DFT results

Pmc2_1 ScAlN2 (010) [wurtzite (10-10)]/Fm-3m GeTe (110) junction
functional: r2SCAN+rVV10
interface separation energy: 1.50 J m⁻²
smallest cross-interface atomic separation: 1.94 Å
interface dipole barrier: -2.20 eV

Fm-3m CaF2(110) on Fm-3m Pt(110)
functional: r2SCAN+rVV10
remark: this method missed its lab check
out-of-plane ε∞ of the film: 2.21

P-4m2 Si3Ge (112) [diamond structure (110)] covered by F-43m SiGe (110)
functional: HSE06
remark: not checked against measurements
VBM of the film relative to the substrate: 0.20 eV
CBM of the film relative to the substrate: 0.38 eV

PtBi2 on top of diamond (100)
functional: r²SCAN
interface energy: 4.71 J m⁻²

a-Ca0.6Ti0.4O1.4/4H-SiC heterojunction
functional: r2SCAN with hybrid band edges
remark: a learned potential made the glass
valence-edge offset (hole barrier): 2.957 eV

IrSi on top of 3C-SiC (100)
functional: r²SCAN
interface energy: 1.38 J m⁻²

P63/mmc Ti2GaN(0001) on P63mc CdS(10-10)
functional: r2SCAN+rVV10
remark: this method failed a lab check: work of separation
interface separation energy: 2.63 J m⁻²

P4_2/mnm MgF2 (110)/Fm-3m NbN (100) junction
functional: r2SCAN+rVV10
remark: an idealized interface; this method failed its lab check
frozen-ion A/C of the interface: -1.7 m²/F
EOT adder in the frozen-ion approximation: -0.6 Å

Fm-3m HoAs (100) deposited on P-3m1 Ba5Ta4O15 (0001)
functional: r2SCAN+rVV10 with HSE06 band edges
remark: this method failed a lab check: a barrier's change between two metals on one substrate; 4f levels left out
n-type barrier height: 0.56 eV
p-type barrier height: 3.79 eV

WSi2 on top of Si (110), with interfacial N
functional: r²SCAN
interface energy: 1.19 J m⁻²

Lu3Si5 on top of Si (110), with interfacial Ge
functional: r²SCAN
interface energy: 0.72 J m⁻²

Sb in place of Si at the interface of NiSi(212) on Si(001), 1.69×10¹⁴ per cm²
functional: r²SCAN
remark: the contact is strongly strained; a lone dopant may differ; an idealized interface; this method failed its lab check
E(Si site, interior of Si) − E(main interface site): 0.94 eV
energy change on moving the dopant from the main interface site to the Si lattice site in the seventh atomic layer on the Si side: 0.81 eV
solute energy relative to the main interface site (Si site, third atomic layer on the Si side): 0.25 eV
energy for Si-site substitution in the second atomic layer of Si with respect to the main interfacial site: 0.11 eV
E(Si site, 1st atomic layer of Si) − E(main interface site): 0.00 eV
ΔE (substituting for Si in bulk NiSi, relative to the main interface site): 1.24 eV

ZrN (100)/1L h-BN
functional: r2SCAN+rVV10
unrelaxed W_sep: 0.520 J m⁻²
out-of-plane spacing between the 2D layer and the electrode: 3.113 Å
work function Φ of the contact: 2.146 eV
E_vac(with sheet) − E_vac(without sheet): -0.298 eV

R-3m MgB9N (0001) covered by Pn-3m SiC2N4 (111)
functional: r2SCAN+rVV10 with HSE06 band edges
VBM of the film relative to the substrate: -2.39 eV
CBM of the film relative to the substrate: 0.82 eV

CaHf0.75Zr0.25O3/YScO3 heterostructure, pseudomorphic on CaHf0.75Zr0.25O3(001)
functional: a dielectric-dependent hybrid + spin-orbit coupling
VBM of the first layer relative to the second layer: -0.582 eV
calculated band gap Eg of the first layer: 6.508 eV
calculated band gap Eg of the second layer: 6.516 eV

monolayer GaSe on Cu(100)
functional: r2SCAN+rVV10
unrelaxed W_sep: 0.693 J m⁻²
out-of-plane spacing between the 2D layer and the electrode: 2.419 Å
work function Φ of the contact: 4.631 eV
E_vac(with sheet) − E_vac(without sheet): -0.573 eV